DFT results

crystal; case; method; remark; result
Zn2SnO4 (P4122):Al_Zn 6.25%, 1.5×10²¹ cm⁻³; dopants: neutral and periodic, site neighbors: 6 O, lattice: undoped r2SCAN, site symmetry: 2, SOC: off; r²SCAN; the same calculation in HSE06 missed its lab check; calculated dopant-induced band-gap change ΔEg between host-derived band edges -0.002 eV
amorphous indium gallium oxide with an atomic In:Ga ratio of 1:1; "H atom (neighbours In at 1.85 Å (which has 4 O), Ga at 2.07 Å (4 O); nearest O at 2.63 and 2.65 Å) at an O vacancy holding one H (charge +1; as H on metal; the missing O was bonded to 2 In and 2 Ga; nearest metals Ga at 2.1 Å, In at 2.2 Å, Ga at 2.4 Å, In at 2.9 Å and In at 3.4 Å)"; LAK on r2SCAN geometries; "such values missed their lab check, which had only other elements; a learned potential made the glass; the structure isn't a minimum in HSE06"; "²H NMR quadrupolar coupling parameter C_Q 0.046 MHz; EFG asymmetry parameter η 0.25"
Si-I; Te–vacancy pair, charge 0, spin 1, about C3v symmetry, nucleus: Si with 4 Si at 2.35 to 2.37 Å, 2.37 Å from the atom with the most spin, mean of 6 alike; PBEsol on HSE06 geometries; the ground state is unsure; spin-up minus spin-down electron count in the atom's Voronoi cell 0.046 electrons
the reaction Ni(iPr-amd)2* → Ni(CH3CH(CH3)NC(CH3)NC(CH3)CH3)(iPr-amd)* + H* on Al/Ni-terminated NiAl(110) precovered with 2.4 CH3 per nm²; 1.64 nm² cell, iPr-amd: N,N'-diisopropylacetamidinate; harmonic transition-state theory on rev-vdW-DF2; "this method missed its lab check on clean surfaces' barriers; the barrier may be far too high, as the path may not begin at the reactant's lowest pose; the surface itself rearranges; may be too fast, as any rise to the separated fragments isn't counted"; "log10 of the forward rate constant in s⁻¹ at 200 °C 2.0; log10 of the forward rate constant in s⁻¹ at 300 °C 4.1; log10 of the forward rate constant in s⁻¹ at 400 °C 5.7"